Computed values

r2SCAN predicts that V3MoN2 (space group P3m1) has a ΔE_f of -0.81 eV/atom.
HSE06+D3 gives C22H24S2 (space group P-1) (at 1.5 GPa) a distance from S to its farthest first-shell neighbor of 1.733 Å and a volumetric change of -9.820 %.
SCAN gives Ti3Co4Al (space group P4/mmm) (remark: doubtful) a net magnetization of 0.37 μB/atom.
MACE-MPA-0 (machine-learned potential) gives FeCo3Au3 (space group Cm) a bulk modulus B of 140 GPa.